{"formula": "the reaction Rh(acac)(CO)2* → Rh(acac)(CO)* + CO* on Rh(111) precovered with 3.8 NH per nm²", "case": "1.57 nm² cell, acac: acetylacetonate", "xc": "harmonic transition-state theory on RPBE//rev-vdW-DF2", "remark": "may be too fast, as any rise to the separated fragments isn't counted", "decadic logarithm of the forward rate coefficient in s⁻¹ at 200 °C": 9.3, "decadic logarithm of the forward rate coefficient in s⁻¹ at 300 °C": 10.0, "decadic logarithm of the forward rate coefficient in s⁻¹ at 400 °C": 10.5, "log10 of the probability of reaction per impinging gas molecule at 300 °C, provided the layer does not block it": -7.3}
{"formula": "elementary step MoO(N(CH₃)₂)* → Mo(N(CH₃)₂)* + O* over Mo(110)", "xc": "harmonic transition-state theory on RPBE//rev-vdW-DF2", "remark": "no saddle, as the path falls straight to the products", "decadic logarithm of the forward rate coefficient in s⁻¹ at 200 °C": 8.8, "decadic logarithm of the forward rate coefficient in s⁻¹ at 300 °C": 9.5, "decadic logarithm of the forward rate coefficient in s⁻¹ at 400 °C": 10.0, "base-10 logarithm of the per-site reverse rate constant in s⁻¹ at 300 °C and unit coverages": 9.1}
{"formula": "cyclo[C(CC)CHCHCCHCH]* + O* → cyclo[C(CC)CCHCCHCH]* + OH* on Ru(10-11)", "xc": "harmonic transition-state theory on r2SCAN+rVV10//rev-vdW-DF2", "remark": "the same calculation in rev-vdW-DF2 missed its lab check on barriers", "log₁₀(k_1/s⁻¹), forward step, per site with θ = 1 for each adsorbed reactant, T = 200 °C": -5.6, "log₁₀(k_1/s⁻¹), forward step, per site with θ = 1 for each adsorbed reactant, T = 300 °C": -2.3, "log₁₀(k_1/s⁻¹), forward step, per site with θ = 1 for each adsorbed reactant, T = 400 °C": 0.0, "base-10 logarithm of the per-site reverse rate constant in s⁻¹ at 300 °C and unit coverages": 3.1}